| compound | symmetry | case | functional | remark | surface energy γ [J/m²] |
|---|---|---|---|---|---|
| Sc4PdNi3 | R-3m | (10-10) surface, 6.5 Å film | DFT (PBEsol) | - | 1.66 |
| (1 1 0) PdHg surface | No. 198 | film 11.0 angstroms in thickness | HSE12 | doubtful: it includes the strain energy of another functional's geometry | 0.84 |